## NbPd2Cu (space group I4/mmm)
DFT-r2SCAN results
magnetic moment: 0.04 μB/atom

## HfNbZn4 (space group F-43m)
DFT-r2SCAN results
absorption of a small sphere in water (400 to 700 nm): 15 μm²/μm³
absorption of a small sphere in water (700 to 1350 nm): 5.1 μm²/μm³